RhAuAg4 (Pmmm); SevenNet-0 (machine-learned potential); ΔH_f 0.11 eV/atom
Ca4O3F2 (C2/m); r2SCAN; ΔH_f -3.49 eV/atom
Ca2RhZn3 (R-3m); HSE06; ΔH_f -0.40 eV/atom
CrIr3 (Pm-3m); SevenNet-l3i5 (machine-learned potential); ΔH_f -0.26 eV/atom
Rb2NaGaI4 (P2/m); HSE06; ΔH_f -1.30 eV/atom
HfPdAgAl (F-43m); PET-OMat-S (machine-learned potential); ΔH_f -0.48 eV/atom
BaScAgSe3 (Cmcm); vdW-DF-cx (remark: doubtful: it includes the strain energy of another functional's geometry); ΔH_f -1.47 eV/atom
Sc2RuCo (P4/mmm); HSE06 (remark: doubtful: it includes the strain energy of another functional's geometry); ΔH_f -0.48 eV/atom
PdNiGeSi (Pmn2_1); SCAN (remark: doubtful: it includes the strain energy of another functional's geometry); ΔH_f -0.45 eV/atom
Ca6STeSe4 (C2/m); SOGGA11 (remark: doubtful: it includes the strain energy of another functional's geometry); ΔH_f -1.88 eV/atom
IrTaO4 (I4_1md); OFR2 (remark: doubtful: it includes the strain energy of another functional's geometry); ΔH_f -1.94 eV/atom
B19 VPt (Pmma); PBEsol; ΔH_f -0.58 eV/atom
In6P3BiSb2 (P3m1); r2SCAN; ΔH_f -0.21 eV/atom
WRuNi2 (P4/mmm); MS-B86bl; ΔH_f -0.03 eV/atom
Hf2OS (P6_3/mmc); LDA (remark: doubtful: it includes the strain energy of another functional's geometry); ΔH_f -2.13 eV/atom
VW2N3 (P-62c); LDA; ΔH_f -0.97 eV/atom